First-principles data

According to HSE06 ΔSCF on r2SCAN geometries, a Zn atom (neighbours O at 1.89, 1.93, 2.09 and 2.23 Å; nearest metal Zn at 2.91 Å; 2.14 Å from the defect) at an O vacancy (charge +2; the missing O was bonded to 1 In, 1 Ga and 2 Zn; nearest metals Zn at 2.1 Å, Zn at 2.2 Å, Ga at 2.2 Å, In at 2.3 Å and Ga at 2.9 Å) in InGaZnO4 quenched into the amorphous state at 3 K ps⁻¹ (remark: not checked against measurements; a learned potential made the glass; without the cell's charged background, about 0.2 eV higher per unit of positive charge) has a ΔBE(Zn 2p) relative to the Zn mean in the defect-free film of 0.46 eV.